Simulation summary

Compound  Symmetry  Theory  Electron density-of-states effective mass [m_0]  Effective density of states in the conduction band at 300 K [per cm³]  ΔE to next CB [eV]  Hole mass [m_0]  mdh* [m_0]  Valence band effective density of states Nv at 300 K [per cm³]
Y4Al4O11  P1  DFT-r2SCAN  2.7  1.1e+20  0.54  1.2  2.2  8.1e+19